DFT results

1. triclinic BaCoV3O10 (barium cobalt vanadium oxide) (P-1, #2): PBE+U net magnetic moment μ 0.00 μ_B/atom